According to HSE06 on r2SCAN geometries, Ga-site Cu at the 30° As-core Shockley partial in cubic gallium arsenide (GaAs) (F-43m) (Burgers vector 1/6⟨112⟩, line along ⟨110⟩, glide plane (111), core structure: glide set, with its core atoms paired along the line, one defect per 16.0 Å of line) (remark: not checked against measurements; includes the potential of a charged line, which depends on the cell) has a (0/-1) transition level above the bulk valence band maximum for the defect at the dislocation core of 0.19 eV and a (-1/-2) transition level above the bulk valence band maximum for the defect at the dislocation core of 0.68 eV.
At the DFT-r2SCAN level, substitutional Pt on the Si site at the Lomer dislocation core in cubic silicon (Si) (Fd-3m) (Burgers vector 1/2⟨110⟩, line along ⟨110⟩, glide plane (001), core structure: 5/7 ring, one defect per 15.4 Å of line) (remark: not checked against measurements; the crystal between the cell's cores is strongly sheared) shows a Fermi level above the bulk VBM at which the defect in the bulk changes between charge states +1 and 0 of 0.25 eV and a Fermi level above the bulk VBM at which the defect in the bulk changes between charge states 0 and -1 of 0.66 eV.
At the DFT-r2SCAN level, Cl_i at the 30° Cd-core Shockley partial in cubic cadmium telluride (CdTe) (F-43m) (Burgers vector 1/6⟨112⟩, line along ⟨110⟩, glide plane (111), core structure: glide set, unreconstructed, one defect per 18.5 Å of line) (remark: not checked against measurements) shows a Fermi level above the bulk VBM at which the defect in the bulk changes between charge states +1 and -1 of 0.41 eV.
According to DFT-r2SCAN, nickel replacing silicon at the carbon-core 90° Shockley partial basal dislocation in hexagonal silicon carbide (SiC) (P6_3mc) (4H polytype, Burgers vector 1/3⟨1-100⟩, line along ⟨11-20⟩, glide plane (0001), core structure: glide set, with the double-period reconstruction, one defect per 12.3 Å of line) (remark: not checked against measurements) has a (0/-1) transition level above the bulk valence band maximum for the defect at the dislocation core of 1.02 eV, a (-1/-2) transition level above the bulk valence band maximum for the defect at the dislocation core of 2.25 eV, a Fermi level above the bulk VBM at which the defect in the bulk changes between charge states +1 and 0 of 0.33 eV, a Fermi level above the bulk VBM at which the defect in the bulk changes between charge states 0 and -1 of 0.77 eV and a Fermi level above the bulk VBM at which the defect in the bulk changes between charge states -1 and -2 of 2.13 eV.
According to DFT-r2SCAN, O replacing N at an edge-type threading dislocation with an a-type Burgers vector in hexagonal gallium nitride (GaN) (P6_3mc) (Burgers vector 1/3⟨11-20⟩, line along [0001], glide plane (1-100), core structure: 5/7 ring, one defect per 10.4 Å of line) (remark: not checked against measurements) has a (0/-1) transition level above the bulk valence band maximum for the defect at the dislocation core of 1.69 eV.
According to DFT-r2SCAN, N on O's site at the threading screw (c-type) dislocation in ZnO (P63mc) (Burgers vector [0001], line along [0001], lowest core structure found, one defect per 10.4 Å of line) (remark: not checked against measurements) has a (+2/+1) transition level above the bulk valence band maximum for the defect at the dislocation core of 0.53 eV, a (+1/-1) transition level above the bulk valence band maximum for the defect at the dislocation core of 0.89 eV and a Fermi level above the bulk VBM at which the defect in the bulk changes between charge states 0 and -1 of 0.63 eV.
According to DFT-r2SCAN, substitutional Sn on the C site at a perfect 60° dislocation in cubic carbon (C) (Fd-3m) (Burgers vector 1/2⟨110⟩, line along ⟨110⟩, glide plane (111), core structure: glide set, with a 5/7 ring and its core atoms paired along the line, one defect per 10.1 Å of line) (remark: not checked against measurements) has a (0/-1) transition level above the bulk valence band maximum for the defect at the dislocation core of 2.39 eV.
At the HSE06 on r2SCAN geometries level, Ga-site Mn at the 30° P-core Shockley partial in cubic gallium phosphide (GaP) (F-43m) (Burgers vector 1/6⟨112⟩, line along ⟨110⟩, glide plane (111), core structure: glide set, with its core atoms paired along the line, one defect per 15.4 Å of line) (remark: not checked against measurements; includes the potential of a charged line, which depends on the cell) shows a (0/-1) transition level above the bulk valence band maximum for the defect at the dislocation core of 0.42 eV.
According to HSE06 on r2SCAN geometries, In_P at the P core of the perfect 60° dislocation in cubic indium phosphide (InP) (F-43m) (Burgers vector 1/2⟨110⟩, line along ⟨110⟩, glide plane (111), core structure: glide set, with a 5/7 ring and a single period, one defect per 16.7 Å of line) (remark: not checked against measurements; includes the potential of a charged line, which depends on the cell) has a (+2/+1) transition level above the bulk valence band maximum for the defect at the dislocation core of 0.97 eV.
According to DFT-r2SCAN, V_N at the c-screw threading dislocation along [0001] in hexagonal aluminum nitride (AlN) (P6_3mc) (pure screw, b = [0001] along its own line, minimum-energy core found, single defect in a cell 10.0 Å long along the line) (remark: not checked against measurements) has a (+1/0) transition level above the bulk valence band maximum for the defect at the dislocation core of 2.70 eV, a (0/-1) transition level above the bulk valence band maximum for the defect at the dislocation core of 2.87 eV, a Fermi level above the bulk VBM at which the defect in the bulk changes between charge states +3 and +2 of 0.15 eV, a Fermi level above the bulk VBM at which the defect in the bulk changes between charge states +2 and +1 of 0.39 eV, a Fermi level above the bulk VBM at which the defect in the bulk changes between charge states +1 and 0 of 3.60 eV and a Fermi level above the bulk VBM at which the defect in the bulk changes between charge states 0 and -1 of 4.27 eV.